BiCuBa (P6̄m2, #187) was studied in DFT (PBEsol), where its formation energy from the elements equals -0.5 eV atom⁻¹.
Within DFT-LDA, a neutral missing tellurium atom (VTe) (site 3 of 5) in ordered Mg₀.₈Cd₀.₂Te (R3m, #160) (30-atom cell, from the pure elements) (remark: doubtful: it includes the strain energy of another functional's geometry) is found to have a ΔEf of 3.9 eV.
A neutral missing oxygen atom (VO) (site 1 of 4) in TiSi₃O₈ (C2, #5) (24-atom cell) was studied in DFT (PBEsol), where its mean outward NN displacement Δr around the defect equals -0.352 angstrom and its largest displacement of a host atom equals 0.627 angstrom.
Within revPBE0, Rb substituting for K in KNaC2 (Pnma) (1 in 8) is found to have a computed largest spacing between adjacent energy levels near the Fermi level of 6.265 eV and a computed HOMO-LUMO gap of 6.265 eV.
Within HSE06 hybrid DFT, the (100) surface of Rh3Al (I4/mmm) (3.8 Å film) is found to have a computed electronic band gap of 0.0 eV.
Within HSE06 hybrid DFT, the (11-20) surface of V4C2PS (P-6m2) (4.6 Å film) (remark: doubtful: it includes the strain energy of another functional's geometry) is found to have a surface formation energy of 2.2 J/m^2.
A (101)-oriented surface of In₂ScY₂ (P4/mbm, #127) (7.6 Å film) was studied in HSE06 hybrid DFT, where its N(E) within ~0.2 eV of EF equals 0.649 states/eV per atom.
Within r2SCAN meta-GGA, N substituting for O (site 2 of 4) in Sr4Cr3O10 (I4/mmm) (10% N) (remark: not the ground state) is found to have a largest atomic spin magnetic moment of 1.965 μ_B.